r2SCAN meta-GGA run on In8Te5SeS2, sheet finished: mixing energy relative to isostructural In₄Se₃S and In₄Te₃S sheets = -0.138 meV/atom